non-crystalline In-Ga oxide of metal composition In:Ga = 3:1, In atom (neighbours O at 2.05, 2.10, 2.11, 2.12 and 2.32 Å; nearest metal In at 3.08 Å; 2.45 Å from the defect) at an O vacancy (charge +2; the missing O was bonded to 2 In and 1 Ga; nearest metals Ga at 2.3 Å, In at 2.5 Å, In at 2.5 Å, Ga at 2.6 Å and In at 2.9 Å) by r²SCAN (remark: such values missed their lab check, which had only other elements; a learned potential made the glass) → quadrupole coupling C_Q of ¹¹⁵In 351 MHz, field-gradient asymmetry η 0.66
the aqueous cleavage of the Si-Si bond of SiF2-Si on an edge of a ten-atom cage cut from silicon and capped with H, as on a (100) face (a cluster model of silicon) by HF with H3O⁺, 3 further explicit waters, etchant at 1 mol/L, its parts already together, associative path by LC-ωPBE-D3(BJ)/SMD//B3LYP-D4 (remark: this method missed its lab check; the change with temperature is unreliable; B3LYP-D4 and ωB97M-V disagree, so the saddle may be misplaced) → log10 of the Eyring rate per bond in s⁻¹ (80 °C, 1 mol/L of preassociated etchant) -6.6
monoclinic HfO2 [P21/c], Nb on Hf's site next to Zr on Hf's site, charge 0, spin 1/2, about C1 symmetry, nucleus: Hf with 7 O at 2.05 to 2.25 Å, 3.45 Å from the atom with the most spin by PBEsol on HSE06 geometries (remark: hardly checked against measurements for such a metal; the isotropic part lacks core polarization) → isotropic ¹⁷⁷Hf hyperfine coupling a 11.6 MHz, axial ¹⁷⁷Hf hyperfine coupling b (A∥ = a + 2b) -0.21 MHz
HfF₄ (100) with one HfF₄ unit added, reaction Hf* + 4 F* + 4 SiI4(g) → HfI4(g) + 4 SiFI3(g) at the added Hf atom (originally bonded to 6 F), periodic surface cell, 1.52 nm² in area by RPBE//r2SCAN+rVV10 (remark: r2SCAN+rVV10 missed its lab check on which materials etch) → overall reaction energy per atom removed -0.57 eV